Computed values

Crystal & Symmetry & System & Functional & Remark & Result & observed \\
\hline
ScZn2 & P6/mmm & - & DFT-PBEsol & without LO-TO splitting & highest zone-center phonon 228 cm⁻¹ & - \\
ZrNbAs & I4/mmm & (001)-plane biaxial strain: +0.8% & DFT-PBEsol & - & lowest optical phonon at the zone centre (negative if imaginary) 111.0 cm⁻¹ & - \\
BaSrPd$_2$Si$_2$Ge$_4$ & Amm2 & - & HSE12+SOC & - & computed band gap 0.00 eV & - \\
Cd2Mg5O7 & R3m & - & hybrid DFT (HSE06) & - & electron effective mass 0.51 electron masses & - \\
CdBeSSe & P-4m2 & - & DFT-PBEsol & - & elastic constant C13 57.78 GPa; elastic constant C33 109.0 GPa; elastic constant C44 36.42 GPa; Poisson's ratio (Hill average) 0.316; longitudinal speed of sound in a polycrystal 4.787 km/s; transverse speed of sound in a polycrystal 2.484 km/s & - \\
CdHgZn$_2$Te$_4$ & Cm & ε_[100] = -1%, uniaxial & DD-RSH-CAM & - & computed band gap 1.42 eV & - \\
8H-ZnS & P63mc & -3.6% biaxial strain in the (10-10) plane & MACE-MPA-0 (machine-learned potential) & - & lowest optical phonon at the zone centre (negative if imaginary) 30.35 cm⁻¹ & - \\
Ag$_2$CdGeTe$_4$ & I-4 & - & DFT (r2SCAN) & - & volume 32.3 Å³ per atom & - \\
SbInS$_3$ & P2$_1$/m & - & DFT-PBEsol & - & volume 24.2 Å³ per atom & - \\
Sn$_3$PbSi & R3m & - & hybrid DFT (HSE06) & - & formation energy 0.20 eV per atom & - \\
Fe3Al & Fm-3m & +1% biaxial strain in the (001) plane & HSE12s & - & computed band gap 0.00 eV & unstrained Fe3Al (Fm-3m): band gap 0 eV (metallic, no gap) \\
Ca$_3$Ag & P-6m2 & in the Ca$_3$Mg lattice & DFT (r2SCAN) & - & density of states within about 0.2 eV of the Fermi level 0.869 states/eV per atom; mean Fermi velocity 4.173 10⁵ m/s; Drude plasma energy (mean over directions) 3.992 eV; Drude plasma energy (in the basal plane) 3.513 eV; Drude plasma energy (along c) 4.809 eV; resistivity times mean free path, ρλ (mean over directions) 17.64 10⁻¹⁶ Ω m² & - \\
cristobalite-type boron orthophosphate & - & at a pressure of 8 GPa & DFT (LDA) & - & computed band gap 8.01 eV & - \\
TiRhNiAl & F-43m & - & DFT (r2SCAN) & - & computed band gap 0.00 eV & - \\
Cs$_2$HgPbSe$_4$ & I-4 & - & SOGGA11 & - & electron effective mass 0.68 electron masses & - \\
ScAuSe$_2$ & R3m & - & HISS & - & computed smallest direct gap 2.169 eV & - \\